DFT results

DFT (r2SCAN) predicts that InAg2CaF8 (space group P2/m, monoclinic) has a μ_Ag of 0.33 μ_B.
hybrid DFT (HSE06) predicts that MnNBr3 (space group C2/m, monoclinic) has a maximum magnitude of the atomic-sphere moment μ(Mn) of 3.92 μ_B.
DFT (r2SCAN) gives Al3ZnCa3Si2 (space group P-62m, hexagonal) an absorption cross section per particle volume (C_abs/V) for a small sphere immersed in water, 400 to 700 nm of 13 μm²/μm³ and an absorption cross section per particle volume (C_abs/V) for a small sphere immersed in water, 700 to 1350 nm of 3.3 μm²/μm³.
r2SCAN shifted to the HSE06 gap gives Bi2GeO5 (space group Pnma) a lowest photon energy with direct absorption coefficient α_dir ≥ 1 μm⁻¹ of 4.29 eV, a calculated absorption onset energy minus bandgap of 0.67 eV, a lowest photon energy with direct absorption coefficient α_dir ≥ 10 μm⁻¹ of 4.79 eV, an α_dir(589 nm) of 0.00 per μm and a limiting efficiency of a 0.5-micrometre-thick solar cell based on the direct absorption spectrum of 0.0 %.
r2SCAN+rVV10 gives YLa2Ba3Te6 (space group C2/m, monoclinic) (remark: metallic, and in good metals electrons carry most of the heat) a B/G of 1.86, a longitudinal sound velocity vL of 3.68 km/s, a transverse elastic wave velocity vt of 2.06 km/s, an average sound speed v_avg of 2.29 km/s, a θD of 206 K and a κL,min of 0.39 W m⁻¹ K⁻¹.
r2SCAN + spin-orbit coupling gives AcHSe (space group P63/mmc) a hole-band spin splitting of 0.00 meV, a linear-in-k valence-band spin-splitting parameter of 0.00 eV Å, a spin-orbit-induced spin splitting in the conduction band of 0.00 meV and a linear spin-splitting coefficient of the conduction band of 0.00 eV Å.
DFT (r2SCAN) predicts that LiSiS2 (space group P2/m, monoclinic) has an electron density-of-states effective mass of 1.2 mₑ, an electron effective density of states (Nc) at room temperature of 3.5e+19 cm^-3, a splitting between the lowest and second-lowest conduction bands of 0.04 eV, a hole effective mass mh* of 0.85 mₑ, a m*_DOS,h of 3.2 mₑ and a valence band effective density of states Nv at room temperature of 1.4e+20 cm^-3.
DFT (r2SCAN) gives Zn2Ag5Mg (space group I4/mmm, tetragonal) a nearest-neighbour spacing d(Ag–Ag) of 2.78 Å, a shortest Ag–Zn bond length of 2.78 Å and a shortest Mg–Ag bond length of 2.78 Å.